formula, case, functional, remark, result
"In-Ga-Zn oxide (amorphous, 3:1:1 metal atomic ratio)", "O atom (bonded to 3 In and 1 Zn; 3.87 Å from the defect) at an O vacancy with one H 2.7 Å away (charge -1; as H on metal; the missing O was bonded to 4 In; the metals nearest to the vacant site are In at 1.9 Å, In at 2.3 Å, In at 2.6 Å, In at 2.7 Å and In at 2.8 Å)", LAK on r2SCAN geometries, "such values missed their lab check; a learned potential made the glass; it may ionize in a larger cell; metals trap two of the electrons, and in HSE06 such forms are almost never as stable as charge +1", ¹⁷O NMR quadrupolar coupling parameter C_Q 3.71 MHz
amorphous Ga-Zn mixed oxide with a molar Ga-to-Zn ratio of 1:2, "O atom (bonded to 1 Ga and 3 Zn; 3.21 Å from the defect) at an O vacancy (charge 0; the missing O was bonded to 1 Ga and 2 Zn; nearest metals Zn at 1.6 Å, Zn at 1.6 Å, Ga at 1.6 Å, Zn at 3.3 Å and Zn at 3.4 Å)", HSE06 on r2SCAN geometries, such values missed their lab check; a learned potential made the glass, ¹⁷O NMR quadrupolar coupling parameter C_Q -2.98 MHz
amorphous In-Ga-Zn oxide (In:Ga:Zn = 1:2:1), "O atom (bonded to 1 In and 2 Ga at 1.82 to 2.26 Å), defect-free, quenched sample 6", r2SCAN with semicore states, such values missed their lab check; a learned potential made the glass, ¹⁷O NMR quadrupolar coupling parameter C_Q 5.36 MHz
amorphous In-Ga mixed oxide with a molar In-to-Ga ratio of 2:1, "O atom (bonded to 3 In and 1 Ga; 3.79 Å from the defect) (the higher in coupling of 2 such) at interstitial H (charge +1; as a hydroxyl; nearest metals In at 2.5 Å, In at 2.6 Å, In at 2.8 Å, Ga at 2.8 Å and In at 3.1 Å)", LAK on r2SCAN geometries, such values missed their lab check; a learned potential made the glass, ¹⁷O NMR quadrupolar coupling parameter C_Q 3.98 MHz
amorphous In-Ga mixed oxide with a molar In-to-Ga ratio of 1:5, "O atom (neighbours Ga at 1.83 Å (which has 4 O), Ga at 1.88 Å (4 O), Ga at 1.92 Å (4 O); 2.42 Å from the defect) at an O vacancy (charge +2; the missing O was bonded to 3 Ga; nearest metals Ga at 2.2 Å, Ga at 2.6 Å, Ga at 2.9 Å, Ga at 3.1 Å and Ga at 3.1 Å)", LAK on r2SCAN geometries, such values missed their lab check; a learned potential made the glass, ¹⁷O NMR quadrupolar coupling parameter C_Q 5.88 MHz; ηQ 0.45
amorphous In-Ga-Zn oxide (In:Ga:Zn = 10:1:1), "O atom (bonded to 3 In and 1 Zn; 2.86 Å from the defect) at an O vacancy with one H 2.5 Å away (charge -1; as H on metal; the missing O was bonded to 2 In and 1 Ga; the metals nearest to the vacant site are In at 1.4 Å, Ga at 1.6 Å, In at 2.2 Å, In at 3.2 Å and In at 3.5 Å)", HSE06 on r2SCAN geometries, "such values missed their lab check; a learned potential made the glass; metals trap two of the electrons, and in HSE06 such forms are almost never as stable as charge +1", ¹⁷O NMR quadrupolar coupling parameter C_Q -1.85 MHz
"In-Ga-Zn oxide (amorphous, 1:4:1 metal atomic ratio)", "O atom (bonded to 2 Ga and 1 Zn; 3.75 Å from the defect) at an O vacancy holding two H (charge 0; as two H on metals; the missing O was bonded to 1 In, 1 Ga and 2 Zn; nearest metals Zn at 1.9 Å, Zn at 2.0 Å, In at 2.2 Å, Ga at 2.3 Å and Ga at 3.6 Å)", LAK on r2SCAN geometries, such values missed their lab check; a learned potential made the glass; includes a lasting rearrangement of the glass, ¹⁷O NMR quadrupolar coupling parameter C_Q 4.59 MHz
"In-Ga-Zn oxide (amorphous, 5:1:6 metal atomic ratio)", "O atom (bonded to 1 In and 3 Zn; 2.53 Å from the defect) at an O vacancy (charge +2; the missing O was bonded to 2 In and 2 Zn; nearest metals Zn at 2.1 Å, In at 2.2 Å, In at 2.3 Å, Zn at 2.4 Å and Zn at 3.2 Å)", r2SCAN meta-GGA, such values missed their lab check; a learned potential made the glass, ¹⁷O NMR quadrupolar coupling parameter C_Q 2.07 MHz; ηQ 0.66
amorphous Ga-Zn mixed oxide with a molar Ga-to-Zn ratio of 5:1, "O atom (bonded to 3 Ga; 3.60 Å from the defect) at an O vacancy (charge 0; the missing O was bonded to 3 Ga and 1 Zn; nearest metals Ga at 1.6 Å, Ga at 1.8 Å, Ga at 2.1 Å, Zn at 2.7 Å and Ga at 3.5 Å)", r2SCAN meta-GGA, such values missed their lab check; a learned potential made the glass, ¹⁷O NMR quadrupolar coupling parameter C_Q 5.76 MHz; ηQ 0.00
amorphous Ga-Zn mixed oxide with a molar Ga-to-Zn ratio of 1:1, "O atom (bonded to 2 Ga and 2 Zn; 3.96 Å from the defect) at interstitial H (charge -1; as a hydroxyl; nearest metals Zn at 2.2 Å, Zn at 2.3 Å, Zn at 2.4 Å, Zn at 2.5 Å and Zn at 2.8 Å)", LAK on r2SCAN geometries, such values missed their lab check; a learned potential made the glass; metals trap two of the electrons; includes a lasting rearrangement of the glass, ¹⁷O NMR quadrupolar coupling parameter C_Q -1.82 MHz
amorphous In-Zn mixed oxide with a molar In-to-Zn ratio of 1:3, "O atom (bonded to 1 In and 3 Zn; 3.51 Å from the defect) at an O vacancy holding one H (charge -1; as H on metal; the missing O was bonded to 1 In and 3 Zn; nearest metals Zn at 1.9 Å, Zn at 2.0 Å, Zn at 2.1 Å, In at 2.2 Å and Zn at 3.1 Å)", r2SCAN meta-GGA, "such values missed their lab check; a learned potential made the glass; it may ionize in a larger cell; metals trap two of the electrons, and in HSE06 such forms are almost never as stable as charge +1", ¹⁷O NMR quadrupolar coupling parameter C_Q -1.81 MHz; ηQ 0.37
amorphous In-Zn mixed oxide with a molar In-to-Zn ratio of 5:1, "O atom (bonded to 4 In at 2.10 to 2.42 Å), sample 5, generated by quenching, no defect introduced", r2SCAN with semicore states, such values missed their lab check; a learned potential made the glass, ¹⁷O NMR quadrupolar coupling parameter C_Q 2.45 MHz
amorphous Ga-Zn mixed oxide with a molar Ga-to-Zn ratio of 2:1, "O atom (bonded to 2 Ga and 1 Zn at 1.81 to 2.04 Å), sample 7, generated by quenching, no defect introduced", LAK on r2SCAN geometries, such values missed their lab check; a learned potential made the glass, ¹⁷O NMR quadrupolar coupling parameter C_Q 5.11 MHz
amorphous In-Zn oxide (In:Zn = 1:5), "O atom (bonded to 2 In and 2 Zn at 2.00 to 2.19 Å), defect-free, quenched sample 6", r2SCAN with semicore states, such values missed their lab check; a learned potential made the glass, ¹⁷O NMR quadrupolar coupling parameter C_Q -2.53 MHz
"In-Ga-Zn oxide (amorphous, 3:2:1 metal atomic ratio)", "O atom (bonded to 3 In at 2.08 to 2.27 Å), sample 7, generated by quenching, no defect introduced", r2SCAN with semicore states, such values missed their lab check; a learned potential made the glass, ¹⁷O NMR quadrupolar coupling parameter C_Q 4.12 MHz
"In-Ga-Zn oxide (amorphous, 2:1:2 metal atomic ratio)", "O atom (bonded to 1 In and 3 Zn; 3.92 Å from the defect) at interstitial H (charge -1; as a hydroxyl; nearest metals Zn at 2.4 Å, In at 2.5 Å, Zn at 2.6 Å, Zn at 3.0 Å and In at 3.0 Å)", LAK on r2SCAN geometries, "such values missed their lab check; a learned potential made the glass; it may ionize in a larger cell; metals trap two of the electrons, and in HSE06 such forms are almost never as stable as charge +1; includes a lasting rearrangement of the glass", ¹⁷O NMR quadrupolar coupling parameter C_Q -1.08 MHz
amorphous In-Zn mixed oxide with a molar In-to-Zn ratio of 2:1, "O atom (bonded to 3 In; 2.97 Å from the defect) at an O vacancy (charge 0; the missing O was bonded to 3 In and 1 Zn; nearest metals Zn at 1.8 Å, In at 1.8 Å, In at 2.5 Å, In at 2.7 Å and Zn at 3.8 Å)", LAK on r2SCAN geometries, such values missed their lab check; a learned potential made the glass, ¹⁷O NMR quadrupolar coupling parameter C_Q 3.57 MHz
amorphous In-Zn oxide (In:Zn = 1:1), "O atom (bonded to 3 In and 1 Zn at 2.05 to 2.31 Å), defect-free, quenched sample 7", LAK on r2SCAN geometries, such values missed their lab check; a learned potential made the glass, ¹⁷O NMR quadrupolar coupling parameter C_Q -1.76 MHz
"In-Ga-Zn oxide (amorphous, 1:1:2 metal atomic ratio)", "O atom (bonded to 3 In and 1 Zn; 3.12 Å from the defect) at an O vacancy holding two H (charge +2; as one H on metal and a hydroxyl; the missing O was bonded to 1 Ga and 2 Zn; nearest metals Ga at 1.9 Å, Zn at 2.0 Å, Zn at 2.5 Å, Ga at 3.3 Å and Zn at 3.4 Å)", r2SCAN meta-GGA, such values missed their lab check; a learned potential made the glass, ¹⁷O NMR quadrupolar coupling parameter C_Q 2.91 MHz; ηQ 0.41
amorphous In2O3, "O atom (bonded to 3 In; 3.00 Å from the defect) at an O vacancy holding two H (charge 0; as two H on metals; the missing O was bonded to 4 In; nearest metals In at 2.1 Å, In at 2.2 Å, In at 2.4 Å, In at 2.9 Å and In at 3.9 Å)", HSE06 on r2SCAN geometries, such values missed their lab check; a learned potential made the glass, ¹⁷O NMR quadrupolar coupling parameter C_Q 4.16 MHz
"In-Ga-Zn oxide (amorphous, 4:2:3 metal atomic ratio)", "O atom (bonded to 2 In and 2 Zn; 3.55 Å from the defect) at an O vacancy holding two H (charge 0; as two H on metals; the missing O was bonded to 1 In, 1 Ga and 2 Zn; nearest metals Ga at 1.6 Å, Zn at 1.9 Å, In at 2.5 Å, Zn at 2.7 Å and Zn at 3.4 Å)", LAK on r2SCAN geometries, such values missed their lab check; a learned potential made the glass, ¹⁷O NMR quadrupolar coupling parameter C_Q -1.79 MHz
amorphous Ga-Zn mixed oxide with a molar Ga-to-Zn ratio of 1:5, "O atom (bonded to 4 Zn; 2.97 Å from the defect) at an O vacancy holding one H (charge +1; as H on metal; the missing O was bonded to 1 Ga and 3 Zn; nearest metals Zn at 1.9 Å, Ga at 2.0 Å, Zn at 2.0 Å, Zn at 2.4 Å and Zn at 3.1 Å)", LAK on r2SCAN geometries, "such values missed their lab check; a learned potential made the glass; the sign means little, as η is near 1", ¹⁷O NMR quadrupolar coupling parameter C_Q 1.42 MHz
amorphous Ga2O3, "O atom (bonded to 3 Ga; 2.92 Å from the defect) at interstitial H (charge +1; as a hydroxyl; nearest metals Ga at 2.4 Å, Ga at 2.5 Å, Ga at 3.0 Å, Ga at 3.1 Å and Ga at 3.2 Å)", HSE06 on r2SCAN geometries, such values missed their lab check; a learned potential made the glass, ¹⁷O NMR quadrupolar coupling parameter C_Q 4.51 MHz
amorphous In-Ga oxide (In:Ga = 1:2), "O atom (neighbours Ga at 1.91 Å (which has 4 O), Ga at 2.04 Å (5 O), In at 2.20 Å (6 O); 3.63 Å from the defect) at interstitial H (charge -1; as H on metal; nearest metals Ga at 1.7 Å, In at 2.1 Å, Ga at 2.5 Å, Ga at 3.1 Å and Ga at 3.4 Å)", HSE06 on r2SCAN geometries, such values missed their lab check; a learned potential made the glass; usually not the lowest form at this charge, ¹⁷O NMR quadrupolar coupling parameter C_Q 4.00 MHz; ηQ 0.60
amorphous In-Ga mixed oxide with a molar In-to-Ga ratio of 3:1, "O atom (bonded to 3 In and 1 Ga; 3.91 Å from the defect) at interstitial H (charge -1; as H on metal; nearest metals In at 1.9 Å, In at 1.9 Å, In at 2.4 Å, In at 3.1 Å and In at 3.2 Å)", HSE06 on r2SCAN geometries, such values missed their lab check; a learned potential made the glass; usually not the lowest form at this charge, ¹⁷O NMR quadrupolar coupling parameter C_Q 1.99 MHz
amorphous In-Ga mixed oxide with a molar In-to-Ga ratio of 1:1, "O atom (bonded to 1 In and 2 Ga; 2.98 Å from the defect) at an O vacancy (charge 0; the missing O was bonded to 2 In and 1 Ga; nearest metals Ga at 1.6 Å, In at 2.0 Å, In at 2.3 Å, In at 3.6 Å and In at 3.7 Å)", r2SCAN meta-GGA, such values missed their lab check; a learned potential made the glass, ¹⁷O NMR quadrupolar coupling parameter C_Q 6.19 MHz; ηQ 0.30
"In-Ga-Zn oxide (amorphous, 1:3:2 metal atomic ratio)", "O atom (bonded to 1 Ga and 2 Zn; to 1 Ga and 3 Zn without the defect; 3.18 Å from the defect) at interstitial H (charge -1; as a hydroxyl; nearest metals Ga at 2.4 Å, Zn at 2.4 Å, In at 2.7 Å, Ga at 3.0 Å and Ga at 3.0 Å)", LAK on r2SCAN geometries, "such values missed their lab check; a learned potential made the glass; metals trap two of the electrons, and in HSE06 such forms are almost never as stable as charge +1", ¹⁷O NMR quadrupolar coupling parameter C_Q 3.58 MHz
amorphous In-Ga-Zn oxide (In:Ga:Zn = 4:1:1), "O atom (bonded to 3 In and 1 Ga; 3.39 Å from the defect) at interstitial H (charge +1; as a hydroxyl; nearest metals Ga at 2.3 Å, Ga at 2.6 Å, In at 2.7 Å, Zn at 3.2 Å and In at 3.2 Å)", r2SCAN meta-GGA, such values missed their lab check; a learned potential made the glass, ¹⁷O NMR quadrupolar coupling parameter C_Q -2.12 MHz; ηQ 0.45
amorphous InGaZnO4 generated with a cooling rate of 3 K/ps, "O atom (bonded to 2 In, 1 Ga and 1 Zn; to 2 In and 1 Ga without the defect; 2.63 Å from the defect) at an O vacancy holding two H (charge 0; as two H on metals; the missing O was bonded to 2 In and 2 Zn; nearest metals In at 2.0 Å, Zn at 2.0 Å, Zn at 2.2 Å, In at 2.7 Å and Ga at 3.3 Å)", r2SCAN meta-GGA, such values missed their lab check; a learned potential made the glass, ¹⁷O NMR quadrupolar coupling parameter C_Q 3.58 MHz; ηQ 0.46
amorphous In-Ga-Zn oxide (In:Ga:Zn = 2:3:1), "O atom (bonded to 3 In and 1 Ga; 2.88 Å from the defect) at interstitial H (charge +1; as a hydroxyl; nearest metals Ga at 2.4 Å, In at 2.5 Å, Ga at 2.5 Å, Ga at 2.8 Å and Ga at 3.0 Å)", LAK on r2SCAN geometries, such values missed their lab check; a learned potential made the glass; includes a lasting rearrangement of the glass, ¹⁷O NMR quadrupolar coupling parameter C_Q -2.96 MHz
"In-Ga-Zn oxide (amorphous, 5:1:3 metal atomic ratio)", "O atom (bonded to 2 In and 2 Zn; 4.00 Å from the defect) at interstitial H (charge -1; as H on metal; nearest metals In at 1.8 Å, In at 2.0 Å, Zn at 2.5 Å, Zn at 2.7 Å and In at 2.9 Å)", r2SCAN meta-GGA, such values missed their lab check; a learned potential made the glass; usually not the lowest form at this charge, ¹⁷O NMR quadrupolar coupling parameter C_Q 3.46 MHz; ηQ 0.09
amorphous In-Ga-Zn oxide (In:Ga:Zn = 1:3:6), "O atom (bonded to 2 Ga and 1 Zn at 1.86 to 1.96 Å), defect-free, quenched sample 8", r2SCAN with semicore states, such values missed their lab check; a learned potential made the glass, ¹⁷O NMR quadrupolar coupling parameter C_Q 5.35 MHz